Calculated properties

Calculations on hexagonal Nb9Zn3Ga2C4 (P-6m2) (partner: Cu(111)) with r2SCAN+rVV10 yield an interfacial adhesion work W_adh with Cu(111) at the r²SCAN+rVV10 level of 4.20 J/m2.

Calculations on PrIr4Ga (P-6m2) (partner: Cu(111)) with r2SCAN+rVV10 yield an interfacial adhesion work W_adh with Cu(111) at the r²SCAN+rVV10 level of 3.04 J/m2 and an adhesion-to-cohesion ratio for contact with copper (111) at the r²SCAN-rVV10 level of 0.82.

Calculations on orthorhombic Hf3CP (Cmcm) with r2SCAN+rVV10 yield an interfacial adhesion work W_adh with Cu(111) at the r²SCAN+rVV10 level of 2.86 J/m2, a Cu(111) interface energy σ_int from r2SCAN+rVV10 of 1.14 J/m2 and an adhesion-to-cohesion ratio for contact with copper (111) at the r²SCAN-rVV10 level of 0.77.